Compound  Symmetry  Case  Method  Remark  Result
Co16Sr5Si8  Cmmm, orthorhombic  -  r²SCAN  -  crystal density 4.86 g/cm³; E_hull (compound itself excluded from the hull) 46 meV/atom; cohesive energy per atom 4.48 eV/atom; DOS(EF) 0.37 per eV per atom
Ta2TiCo3Te6  P31m, trigonal  -  r2SCAN+rVV10  -  average volume per atom 23.7 Å³ per atom
Cs6Pb5InBr18  P1  (010) surface  r2SCAN+rVV10  -  E_surf 0.23 J/m²
Cu3NbO4  I23  -  r2SCAN+U  with most of the surface rearranged  average surface energy of the equilibrium crystal shape 0.39 J/m²; proportion of the equilibrium particle surface occupied by the dominant facet type 100 %; flatness of the minimum-surface-energy crystal shape 1; Wulff shape elongation 1; sphericity of the equilibrium crystal shape 0.81; formation energy ΔEf for a 5 nm crystallite -1.487 eV/atom
Ni2NbTa3(0 2 1)  Cmmm, orthorhombic  spin-paired calculation  r²SCAN  -  electron work function 4.10 eV
HgBa2Na2Po2Te  R-3m, rhombohedral  -  r2SCAN+rVV10  -  crystal density 6.13 g/cm³; E_hull (compound itself excluded from the hull) 34 meV/atom; cohesive energy per atom 3.17 eV/atom
Ta6Ru7  P-1  -  r²SCAN  -  average volume per atom 15.7 Å³ per atom
ZrOSe(0 0 1)  P4/nmm, tetragonal  -  r2SCAN+rVV10  -  ionization potential 6.49 eV
TiPb2OF6(1 1 -1)  P1, triclinic  -  r²SCAN  -  E_surf 0.38 J/m²
Cs5InC3N6  P1, triclinic  -  r²SCAN  -  heat of formation -0.47 eV/atom
Ta3Ge  I-4, tetragonal  -  r²SCAN  -  average volume per atom 17.2 Å³ per atom
Cu49TcGe6  Pmm2, orthorhombic  -  r²SCAN  -  crystal density 9.10 g/cm³; E_hull (compound itself excluded from the hull) 34 meV/atom; cohesive energy per atom 3.91 eV/atom; DOS(EF) 0.29 per eV per atom